First-principles data

When a N dopant on an O site next to a Mg dopant on a Ga site (N_O–Mg_Ga) in beta-gallia (charge +3, spin 1/2, on the O site with 3 Ga at a mean 1.91 Å and the Ga site with 6 O at a mean 2.00 Å, about C1 symmetry, nucleus: Ga with 4 O at 1.79 to 2.03 Å, 2.76 Å from the atom with the most spin) is calculated with DFT-HSE06 (remark: the isotropic part lacks core polarization), the smallest-magnitude principal value of the ⁶⁹Ga hyperfine tensor is 36.8 MHz, the ⁶⁹Ga principal hyperfine coupling constant (second largest in magnitude) is 37.3 MHz and the largest-magnitude principal value of the ⁶⁹Ga hyperfine tensor is 53.7 MHz. We ran DFT-HSE06 on a Li interstitial defect next to a Li dopant on a Ga site (Liᵢ–Li_Ga) in wurtzite gallium(III) nitride in P6₃mc (charge 0, spin 1/2, about Cs symmetry, nucleus: Ga with 4 N at 1.94 to 1.95 Å, 4.36 Å from the atom with the most spin, mean of 2 alike) (remark: the isotropic part lacks core polarization) and found that its smallest-magnitude principal value of the ⁶⁹Ga hyperfine tensor is -8.31 MHz, its ⁶⁹Ga principal hyperfine coupling constant (second largest in magnitude) is -11.2 MHz and its largest-magnitude principal value of the ⁶⁹Ga hyperfine tensor is -11.5 MHz. When S on As's site next to interstitial H in zinc-blende GaAs in F-43m (charge +1, spin 1/2, about C3v symmetry, nucleus: Ga with 4 As at 2.44 to 2.45 Å, 6.78 Å from the atom with the most spin, mean of 3 alike) is calculated with DFT-HSE06 (remark: this charge is never the stable one; the isotropic part lacks core polarization), the smallest-magnitude principal value of the ⁶⁹Ga hyperfine tensor is 37.3 MHz, the ⁶⁹Ga principal hyperfine coupling constant (second largest in magnitude) is 38.4 MHz and the largest-magnitude principal value of the ⁶⁹Ga hyperfine tensor is 49.3 MHz.